DFT results

Compound	Space group	Method	Result
Pb$_4$Ta$_5$Te$_2$Se$_8$	#160	r2SCAN+rVV10	E$_f$ -0.69 eV atom⁻¹
ScMoB$_3$	#63	anisotropic Eliashberg theory in r2SCAN	T$_c$ (anisotropic Eliashberg, r2SCAN) 0.2 K
CsClF2	Pnma	HSE06 hybrid DFT	computed smallest valence-to-conduction band separation at the same k-point 6.05 eV; density ρ 3.40 g/cm³; ΔE vs. competing phases 17 meV/atom
SiI3	R-3	r2SCAN+D4	net magnetization 0.00 μ_B/atom
half-Heusler LiAlSn	-	r2SCAN meta-GGA	computed electronic band gap 0.34 eV
NiZrSe$_2$	#156	HSE06 hybrid DFT	computed smallest valence-to-conduction band separation at the same k-point 0.93 eV
TiBeB	#74	r2SCAN+rVV10	E$_f$ -0.65 eV atom⁻¹
LaLuW$_2$N$_6$	#7	HSE06 hybrid DFT	computed electronic band gap 1.80 eV